First-principles data

optB86b-vdW gives chromium titanium niobium nitride (CrTi4NbN6) (P-3m1, trigonal) a D(E) averaged from about 0.4 eV below to about 0.4 eV above E_F of 0.442 states/eV per atom, a near-E_F spin polarization of 2.60 % and a maximum local spin moment of 2.134 μ_B. PBE+D3(BJ) predicts that gold indium bromide (AuInBr4) (R-3m, rhombohedral) has a D(E) averaged from about 0.4 eV below to about 0.4 eV above E_F of 0.928 states/eV per atom.